[ωB97M-V/SMD//B3LYP-D4] HF + H₃O⁺ etching of the B–N bond of B(NH₂)(OH)–NHB(NH₂)₂ in water, a cluster representation of boron nitride, 3 extra explicit H2O, [preassociated etchant] = 1 M, associative mechanism (remark: this method missed its lab check; the change with temperature is unreliable; probably overstates the barrier, as another protonated group would leave first; rough, as its top isn't a saddle): log10 of the per-bond transition state theory rate in s⁻¹ at 80 °C with 1 M preformed etchant complex = 2.8
[r2SCAN+rVV10] amorphous SiO₂ with a surface OH density of 4.1 nm⁻², band of the Si-O stretch of OH bonded to Si (the lower in wavenumber of 2 such; one mode per cell) at the reacting site after the step O-H* + SiMe2(NMe2)2 → O-SiMe(NMe2)2* + CH4, A_cell = 1.5 nm² (remark: such values missed their lab check in r2SCAN+rVV10; one small patch, and a learned potential made the glass; the product may have lower forms): harmonic frequency = 931 cm^-1, harmonic vibrational frequency upon H-to-D isotopic substitution = 935 cm^-1
[B3LYP-D4/C-PCM] second transition state in the aqueous cleavage of the Si-O bond of SiF3-OH by H3PO4, 3 further explicit waters, etchant at 1 mol/L, associative path; at this point: H transfer: Si(central)–O(leaving) bond length = 1.778 Å, absolute value of the imaginary frequency = 473 cm^-1
[r2SCAN on HSE06 geometries] wurtzite aluminium nitride, calcium–zinc defect pair (CaAl–ZnAl), charge -1, spin 1/2, about Cs symmetry, nucleus: N with 3 Al at 1.84 to 1.86 Å and 1 Zn at 1.99 Å, 3.08 Å from the atom with the most spin, mean of 2 alike: ¹⁴N nuclear quadrupole coupling constant = 0.71 MHz, ∫(ρ↑ − ρ↓) dV over the atom's Voronoi cell = 0.036 electrons
[ωB97X-D3(BJ)] the gas-phase silylation Al(CH3)3 + Si2Cl6 → Al(SiCl3)(CH3)2 + SiCl3CH3: Al–C bond distance (reacting bond, first reactant) = 1.96 Å, Mayer bond order of the reacting Al-C bond in the first reactant = 1.05, Hirshfeld charge of Al in the first reactant = 0.59 e, Si-Si bond length (reacting bond, second reactant) = 2.31 Å, Mayer bond order for the Si-Si bond of the second reactant that undergoes reaction = 0.90, Hirshfeld stockholder charge on the Si atom where the second reactant reacts = 0.24 e
[r2SCAN with half a core hole] amorphous In-Ga-Zn-O (In:Ga:Zn = 10:1:1), O atom (of a hydroxyl; neighbours In at 2.14 Å (which has 5 O), In at 2.20 Å (6 O); H at 0.977 Å; 0.98 Å from the defect) at interstitial H (charge +1; as a hydroxyl; nearest metals In at 2.6 Å, Ga at 2.7 Å, In at 2.7 Å, In at 3.3 Å and In at 3.4 Å) (remark: such values missed their lab check; a learned potential made the glass; includes a lasting rearrangement of the glass): shift in the O K-edge absorption threshold with respect to the same atom without the defect = 1.43 eV, defect-induced shift of the same atom's O K-edge absorption centroid = 1.18 eV
[r2SCAN+rVV10] a single Rh adatom at an A step (with a square microfacet) of Ag(111) (remark: this method missed its lab check on barriers; the adatom is metastable, as it's lower once it enters or rearranges the surface): hopping activation energy on the upper side of the step, on the terrace = 0.084 eV, energy barrier for hops parallel to the step, at its lower edge = 0.508 eV, step-descent barrier by hopping, from the upper step edge = 0.723 eV, ES barrier for descent by hopping, E_saddle(step) − E_saddle(terrace) = 0.625 eV, step-descent barrier by exchange, from the upper step edge = 0.111 eV, ΔE_ES for the exchange mechanism, E_TS(descent) − E_TS(terrace) = 0.014 eV
[transition-state theory with Eckart tunneling on r2SCAN-D4//ωB97X-D3(BJ)] Al(CH₃O)(CH₃)Cl + CH₃OH → Al(CH₃O)₂Cl + CH₄ (gas-phase protonolysis) (remark: the same calculation in ωB97M-V missed its lab check on rates; overstated, as the saddle lies below the reactants): log10 of the bimolecular rate constant in cm³/(molecule·s) at 100 °C (high-pressure limit) = -10.6, log10 of the bimolecular rate constant in cm³/(molecule·s) at 200 °C (high-pressure limit) = -11.4, log10 of the bimolecular rate constant in cm³/(molecule·s) at 300 °C (high-pressure limit) = -12.0, log10 of the bimolecular rate constant in cm³/(molecule·s) at 400 °C (high-pressure limit) = -12.3